According to r2SCAN meta-GGA, YFeInGaN4 [Pmn21, #31] has a net magnetic moment μ of 0.00 μB per atom.
According to r2SCAN meta-GGA, Gd3Ni2Pb [P21/m, #11] has an atomic volume of 24.0 Å³/atom.